First-principles data

GeHf3Si2Zr3 (space group No. 189), biaxial ε∥ = +1.5%, (11-20) plane | LDA | density of states within about 0.2 eV of the Fermi level: 0.664 states/eV per atom
AsLa2O8P (space group No. 82), ε = +2% along [100], all other strain components zero | HSE06 | calculated smallest direct gap: 6.427 eV | energy relative to the unstrained cell: 3.083 meV/atom | uniaxial stress, positive in tension: 4.162 GPa
CoNi4PdPt2Si4 (space group No. 38), biaxial ε∥ = +0.5%, (001) plane | HSE06 | volume: 12 Å³/atom
sodium barium cadmium antimonide (NaBaCdSb) (space group No. 216) | PBEsol (remark: doubtful) | mean electronic relative permittivity: 29.82 | long-wavelength refractive index (mean over directions): 5.460